Calculated properties

Task: estimate the LDA + Kubo-Greenwood on PBEsol geometries result for randomly placed Nb atoms on Al sites in Nb3Al [Pm-3n] (6.2 per 100 lattice sites, or 25% of the Al sites, atoms at rest, averaged over directions) (remark: may be somewhat high, as the method gives the perfect crystal a resistivity too).
Answer: residual resistivity 59.1 μΩ cm and residual resistivity per defect concentration 9.5 μΩ cm per % of sites

Q: What does r2SCAN + Kubo-Greenwood on PBEsol geometries give for randomly distributed substitutional Pd on Ru sites in cubic AlRu [Pm-3m] (Ru-site fraction 6%, overall site fraction 2.8/100, no phonons, direction-averaged)?
A: The residual resistivity is 5.8 μΩ cm and the residual resistivity per defect concentration is 2.0 μΩ cm per % of sites.

Task: estimate the LDA + Kubo-Greenwood on PBEsol geometries result for randomly placed Sb atoms on Ir sites in Ir [Fm-3m] (12.0 per 100 lattice sites, atoms at rest, averaged over directions).
Answer: residual resistivity 56.9 μΩ cm and residual resistivity per defect concentration 4.7 μΩ cm per % of sites

Task: estimate the LDA + Kubo-Greenwood on PBEsol geometries result for randomly distributed substitutional Ti on Al sites in cubic AlRh [Pm-3m] (Al-site fraction 6%, overall site fraction 2.8/100, no phonons, direction-averaged) (remark: the extrapolation to zero broadening is over 20% unsure).
Answer: residual resistivity 40.7 μΩ cm and residual resistivity per defect concentration 14 μΩ cm per % of sites

Q: What does r2SCAN + Kubo-Greenwood on PBEsol geometries give for a random distribution of interstitial nitrogen in cubic CoSi [P2_13] (defect-to-lattice-site ratio 3.1:100, initial spin moments aligned parallel, no thermal displacements, directional average, majority and minority spin channels as parallel resistors) (remark: not checked against measurements; spin mixing could raise it; unreliable and perhaps mostly an artifact, as the method gives even the perfect crystal a sizable resistivity; the host has few or slow carriers, so it may be off severalfold; this functional tends to overestimate metals' moments)?
A: The residual resistivity is 436 μΩ cm and the residual resistivity per defect concentration is 140 μΩ cm per % of sites.

Q: What does r2SCAN + Kubo-Greenwood on PBEsol geometries give for randomly distributed substitutional Zr on Rh sites in cubic Rh [Fm-3m] (concentration of 12.0 per 100 host sites, no thermal vibrations, isotropic average)?
A: The residual resistivity is 39.4 μΩ cm and the residual resistivity per defect concentration is 3.3 μΩ cm per % of sites.

Task: estimate the PBEsol + Kubo-Greenwood result for anti-site disordering in cubic Al2Pt [Fm-3m] (direction-averaged, atomic motion neglected, long-range order 0.74, ordered limit 1, random limit 0) (remark: not checked against measurements; spin-orbit coupling, which is left out, would probably raise it).
Answer: residual resistivity 42.4 μΩ cm

Q: What does r2SCAN + Kubo-Greenwood on PBEsol geometries give for amorphous Ru30W45N25 (a-Ru30W45N25) (quenched from the liquid, stationary atoms) (remark: this method missed its lab check on glasses; a learned potential made the glass)?
A: The residual resistivity is 177 μΩ cm.

Task: estimate the r2SCAN + Kubo-Greenwood on PBEsol geometries result for randomly distributed substitutional Nb on Al sites in tetragonal Al2Cu [I4/mcm] (Al-site fraction 9%, overall site fraction 6.2/100, no phonons, direction-averaged).
Answer: residual resistivity 83.9 μΩ cm and residual resistivity per defect concentration 14 μΩ cm per % of sites

Task: estimate the r2SCAN + Kubo-Greenwood on PBEsol geometries result for randomly distributed substitutional As on Al sites in cubic Al [Fm-3m] (concentration of 12.0 per 100 host sites, no thermal vibrations, isotropic average).
Answer: residual resistivity 20.5 μΩ cm and residual resistivity per defect concentration 1.7 μΩ cm per % of sites

Q: What does LDA + Kubo-Greenwood on PBEsol geometries give for randomly distributed substitutional Mn on Ru sites in hexagonal Ru [P6_3/mmc] (defect-to-lattice-site ratio 3.1:100, initial spin moments aligned parallel, no thermal displacements, directional average, majority and minority spin channels as parallel resistors) (remark: the extrapolation to zero broadening is over 20% unsure; spin mixing could raise it; may be somewhat high, as the method gives the perfect crystal a resistivity too; functionals differ widely on it)?
A: The residual resistivity is 0.85 μΩ cm and the residual resistivity per defect concentration is 0.27 μΩ cm per % of sites.

Task: estimate the r2SCAN + Kubo-Greenwood on PBEsol geometries result for amorphous Ru72Al18N10 (a-Ru72Al18N10) (quenched from the liquid, stationary atoms) (remark: this method missed its lab check on glasses; a learned potential made the glass).
Answer: residual resistivity 138 μΩ cm